1. tetragonal Sc2AgSi2 (P4/mbm), neutral Sc vacancy (V_{Sc}): DFT (r2SCAN) change of the net moment by a vacancy 0.00 μB
2. Sr2IrNbO6 (C2/m), neutral O vacancy: DFT (r2SCAN) change of the net moment by a vacancy 0.00 μB
3. monoclinic Sr2LaSbO6 (P2_1/c), neutral O vacancy (V_{O}): hybrid DFT (HSE06) change of the net moment by a vacancy 0.00 μB
4. orthorhombic BiVO4, neutral O vacancy (Vac_{O}): DFT (r2SCAN) change of the net moment by a vacancy 2 μB
5. BaPb3Te4 (R-3m), neutral Pb vacancy: r2SCAN+rVV10 change of the net moment by a vacancy 0.00 μB
6. orthorhombic Nd11Ir4In9 (Cmmm), neutral Nd vacancy (V_{Nd}): DFT (r2SCAN) (remark: 4f moments left out) change of the net moment by a vacancy 0.00 μB
7. hexagonal Fe5Si3 (P6_3/mcm), neutral Fe vacancy (V_{Fe}): DFT (r2SCAN) change of the net moment by a vacancy 2.16 μB
8. epsilon-TaN (P-62m), neutral N vacancy (V_{N}): DFT (r2SCAN) change of the net moment by a vacancy 0.00 μB
9. monoclinic BiSb3F20 (C2), neutral Bi vacancy (V_{Bi}): r2SCAN+rVV10 change of the net moment by a vacancy 1 μB
10. orthorhombic Rb2CuTaTe4 (Fddd), neutral Cu vacancy (V_{Cu}): r2SCAN+rVV10 change of the net moment by a vacancy 0.00 μB
11. rhombohedral InAlO2 (R-3m), neutral O vacancy (V_{O}): DFT (r2SCAN) change of the net moment by a vacancy 0.00 μB
12. tetragonal KZnAs (P4/nmm), neutral Zn vacancy (V_{Zn}): DFT (r2SCAN) change of the net moment by a vacancy 0.00 μB
13. triclinic Ca2V2O7 (P-1), neutral vanadium vacancy (Vac_{V}): DFT (r2SCAN) change of the net moment by a vacancy 1 μB
14. rhombohedral BaSrO2 (R-3m), neutral O vacancy (V_{O}): DFT (r2SCAN) change of the net moment by a vacancy 1 μB
15. orthorhombic NaRh2O4 (Pnma), neutral O vacancy (V_{O}): DFT (r2SCAN) change of the net moment by a vacancy -0.67 μB
16. tetragonal SrSnO3 (I4/mcm), neutral O vacancy: DFT (r2SCAN) change of the net moment by a vacancy 0.00 μB